DFT results

According to DFT (r2SCAN), Cs$_2$ZnF$_4$ (space group #63) has a magnetic moment per atom of 0.00 μB/atom.

According to DFT (r2SCAN), V$_2$Be$_2$SiB (space group #63) has a formation energy per atom of -0.36 eV/atom.

According to DFT (r2SCAN), Bi$_2$OClF$_3$ (space group #12) has a magnetic moment per atom of 0.00 μB/atom.

According to DFT (r2SCAN), TiMo$_2$H$_6$ (space group #71) has a G-modulus of 87 GPa and an elastic modulus of 227 GPa.

At the hybrid DFT (HSE06) level, CaMgCu$_2$P$_2$ (space group #164) shows a calculated E$_g$ (direct) of 1.51 eV.

At the DFT (LDA) level, YPt2Al (space group P63/mmc) (compare: mixture) shows a volume in the local-density approximation of 17.81 Å³ per atom and a LDA formation energy of -1.201 eV/atom.

According to hybrid DFT (HSE06), PdGeI$_4$ (space group #140) has a calculated E$_g$ (direct) of 1.25 eV.

According to PBE0, CsPb$_2$F$_5$ (space group #119) has a formation energy per atom of -2.45 eV/atom.